Computed values

Within r²SCAN+D3(BJ), In2IBr (space group P-1) (remark: doubtful: it relaxed to a cell whose proportions differ from the given one's by over 8%; without LO-TO splitting) is found to have a top optical phonon of 215 cm-1.
Within r²SCAN+D3(BJ), GeBiTe3 (space group R-3) (+4.5% uniaxial strain along [1-100], other dimensions held) (remark: without LO-TO splitting) is found to have a top optical phonon of 288 cm-1.